First-principles data

r²SCAN shifted to the HSE06 gap+SOC run on Bi₁₄PdBr₁₆ in P-1, no. 2 finished: calculated energy difference ΔE (absorption onset minus band gap) = 0.20 eV, direct optical absorption onset E_onset at 10 μm⁻¹ = 2.03 eV, optical absorption coefficient for vertical transitions at a wavelength of 589 nm = 15 per μm, ideal solar conversion efficiency of a 0.5 micron thick PV cell without phonon-assisted absorption = 27.6 %
r²SCAN shifted to the HSE06 gap run on CdAl₂B₂₈ in P1, no. 1 finished: calculated energy difference ΔE (absorption onset minus band gap) = 0.48 eV, direct optical absorption onset E_onset at 10 μm⁻¹ = 2.95 eV, optical absorption coefficient for vertical transitions at a wavelength of 589 nm = 3.1 per μm, ideal solar conversion efficiency of a 0.5 micron thick PV cell without phonon-assisted absorption = 20.8 %